First-principles data

Task: estimate the r²SCAN result for orthorhombic Zn$_{2}$HgS$_{3}$ [Cmc2$_{1}$].
Answer: m$_{e}$* 0.16 m0